- monoclinic Cr2GeO5 (space group C2/c): HSE06 calculated smallest valence-to-conduction band separation at the same k-point 4.32 eV, calculated electronic band gap E_g with SOC included 4.29 eV